DFT results

| Compound | Space group | Theory | Shear modulus [GPa] | Young's modulus [GPa] | Poisson ratio | Density [g/cm³] | Hydrostatic bulk modulus [GPa] | Universal anisotropy index |
|---|---|---|---|---|---|---|---|---|
| Ge6 Ho1 Mn6 | P6/mmm, No. 191 | DFT-r2SCAN | 98.1 | 237 | 0.21 | 8.20 | 134 | 0.11 |